Within HSE06, KAg3CdC6N6 (P312, #149) is found to have a calculated electronic band gap of 3.48 eV.
Within LDA, Co3Pd (P63/mmc, #194) (moments aligned ferromagnetically) is found to have a magnetization M of 1.38 μB per atom.
Within PET-OMAD-S (machine-learned potential), CrB-type vanadium monoboride (Cmcm, #63) (-4.5% uniaxial deformation along [010]) is found to have an E(ε) − E(0) of 34.54 meV/atom and a longitudinal stress in uniaxial tension (+) or compression (−) of -29.38 GPa.
CsIF6 (R-3m) was studied in mBJ, where its median energy of optical transitions equals 9.620 eV.
Within GLLB-SC, RbCdInI4Br2 (C2, #5) ((001) plane strained biaxially by +0.75%) is found to have a calculated electronic band gap of 3.59 eV.
Within r2SCAN, CsIO3 (cesium iodate) (R3m, #160) ((0001) plane strained biaxially by -1.6%) (remark: doubtful: two programs disagree under PBEsol) is found to have an average electron effective mass of 0.58 m_e.
Within WC, Cd3BeSSe3 (P3m1, #156) is found to have a directional harmonic mean hole mass ⟨1/mh*⟩⁻¹ of 0.239 m_e.
Within r2SCAN, Pb4Cd2Se5Te (P-3m1) is found to have a bulk modulus of 54 GPa.
tetragonal PbBi2Ta2O9 was studied in PBEsol, where its average electron effective mass equals 0.44 m_e.
CaYB2S6 (R-3) (at 1.5 GPa) was studied in r2SCAN, where its cell parameter a equals 6.137 Å, its unit-cell edge length c equals 20.37 Å, its theoretical density equals 2.571 g/cm^3, its mean nearest-neighbour distance equals 1.994 Å, its shortest bond length from Ca to its first coordination sphere equals 2.801 Å and its longest Ca–neighbour distance in the first coordination sphere equals 2.801 Å.
Within vdW-DF2, Hf5Pd (Cmmm) (+0.5% uniaxial strain along [100]) is found to have a DOS within ~0.2 eV of EF of 1.395 states/eV per atom, an E(ε) − E(0) of 0.231 meV/atom and a longitudinal stress in uniaxial tension (+) or compression (−) of 0.546 GPa.
Within HSE06, HfRh (P4/mmm, #123) is found to have a calculated electronic band gap of 0.00 eV. In experiments on HfRh (phase not stated), the band gap is 0 eV (a metal, no gap).
Pt7Co (Fm-3m, #225) was studied in LDA (remark: doubtful: it includes the strain energy of another functional's geometry), where its heat of formation equals 0.00 eV atom⁻¹.
Within SG4, AgCuCoSn (Pmmm, #47) (+4.5% shear, axes [010] and [100]) (remark: without LO-TO splitting) is found to have a maximum zone-center phonon frequency (no LO-TO splitting) of 235 cm⁻¹.
SiTe (silicon monotelluride) (Imma, #74) was studied in LDA, where its average volume per atom equals 29.9 Å³/atom.
Cs2NpI6 (Fm-3m, #225) was studied in MS-PBEl, where its average volume per atom equals 54.8 Å³/atom.
Pd4AgAu2 (C2, #5) (C2-ordered) was studied in EAM (force field), where its modulus of rigidity (Hill average) equals 39.16 GPa, its E_Hill equals 109.2 GPa, its highest Γ-point phonon frequency of the simulation cell equals 190.0 cm⁻¹, its ΔE relative to the C2/c configuration equals -1.164 meV/atom, its polycrystalline Poisson's ratio ν (Hill average) equals 0.394 and its longitudinal wave velocity of the polycrystalline aggregate equals 3.981 km s⁻¹.
Sc6Bi2SbTe3 (C2/m, #12) was studied in LDA, where its calculated electronic band gap equals 0.00 eV.
Mg2GaAl3O8 (R3m, #160) ((10-10) plane strained biaxially by +1.2%) was studied in r2SCAN, where its average electron effective mass equals 0.36 m_e.
Within PBEsol+U, EuPd2Si2 (P4/nmm) is found to have a DOS within ~0.2 eV of EF of 0.496 states/eV per atom, a spin polarization ratio near the Fermi energy of 4.90 % and a largest local spin magnetic moment μ_spin of 6.683 μB.
HfZrAg (I4mm, #107) was studied in r2SCAN, where its heat of formation equals -0.11 eV atom⁻¹.
Within PBEsol+D3(BJ), C10H10Au2Cl2N2Se2 (P-1, #2) (remark: doubtful: it includes the strain energy of another functional's geometry) is found to have a heat of formation of 0.03 eV atom⁻¹.
Within optB88-vdW, Mn6Bi2P (P-62m, #189) (AFM stacking of FM (0001) layers) is found to have a DOS within ~0.2 eV of EF of 1.092 states/eV per atom, a spin polarization ratio near the Fermi energy of -19.79 % and a largest local spin magnetic moment μ_spin of 3.089 μB.
PtSbSe (Pmn21, #31) was studied in r2SCAN, where its DOS within ~0.2 eV of EF equals 0.487 states/eV per atom, its modulus of rigidity (Hill average) equals 31.46 GPa, its E_Hill equals 86.01 GPa, its relative total energy (P213 phase taken as zero) equals 17.26 meV/atom, its polycrystalline Poisson's ratio ν (Hill average) equals 0.367 and its longitudinal wave velocity of the polycrystalline aggregate equals 3.933 km s⁻¹.